MgZrIr2 in P4/mmm by DFT-r2SCAN => colour CIELAB (L*) 79, colour CIELAB (a*) 1, colour CIELAB (b*) 11, colour CIELAB (C*) 11
TiSbS$_{2}$ in R-3m by DFT-r2SCAN => colour CIELAB (L*) 77, colour CIELAB (a*) -3, colour CIELAB (b*) 4, colour CIELAB (C*) 5